Computed values

With HSE, we obtain for zirconium monoarsenide [P6_3/mmc, no. 194] (starting model isostructural with NiAs) (remark: doubtful: it includes the strain energy of another functional's geometry) a heat of formation of -1.27 eV per atom.